Formula; Method; Remark; Atomic adsorption energy with respect to the isolated atom (negative means binding) [eV]
single Co adatom on the Al(111) surface alloy with 25 at.% Bi in the outermost layer; RPBE; "the same calculation in r2SCAN+rVV10 missed its lab check on metal adatoms; the adatom is metastable, as it's lower once it enters or rearranges the surface; the adatom is partly embedded, or the surface buckles under it; the added element's arrangement is assumed"; -3.949
one Co atom adsorbed on two epitaxial Co monolayers constrained to the in-plane lattice of their Rh(111) substrate; GGA-PBEsol; "the same calculation in r2SCAN+rVV10 missed its lab check on metal adatoms; it's partly embedded in the top layer; the added element's arrangement is assumed"; -4.941
isolated Ag adatom on Ru(0001) under 1.5% biaxial tensile strain; RPBE; the same calculation in r2SCAN+rVV10 missed its lab check on metal adatoms; -2.158
a single Ti adatom on bare InP(110); GGA-PBEsol; "the same calculation in r2SCAN+rVV10 missed its lab check on metal adatoms; the adatom is only metastable, as it can enter the surface; the adatom is metastable, as it's lower once it enters or rearranges the surface; it lies within the top layers, so is no ordinary adatom"; -4.909
indium adatom on silver (111); GGA-PBEsol; the same calculation in r2SCAN+rVV10 missed its lab check on metal adatoms; -2.515
a single P adatom on bare TiN(111), ending in Ti; r2SCAN+rVV10; "not checked against measurements; the program warned about an electronic state; the slab's magnetism may be an artefact"; -5.843
isolated Au adatom on W(110) under 1.5% biaxial tensile strain; r2SCAN+rVV10; this method missed its lab check on metal adatoms; -4.272
isolated Co adatom on Pt(111) under 1.5% biaxial tensile strain; RPBE; "the same calculation in r2SCAN+rVV10 missed its lab check on metal adatoms; the program warned about an electronic state"; -3.528